Calculated properties

ωB97X-D3(BJ) predicts that gaseous V(NEtMe)3⁻ (quartet, anion of: tris(ethylmethylamido)vanadium) has a distance from the vanadium centre to a ligand nitrogen atom of 1.987 Å, a min ∠N-V-N of 118 ° and a maximum N-V-N angle of 121 °.

PBE0-D3(BJ) predicts that gaseous V(NtBu)Cl3 has a r(V-N) between the central atom and the ligand of 1.583 Å, a r(V-Cl) between the central atom and the ligand of 2.152 Å, an IAO atomic charge at the V center of 1.11 e and a net atomic charge of the central vanadium atom by Bader partitioning of 1.94 e.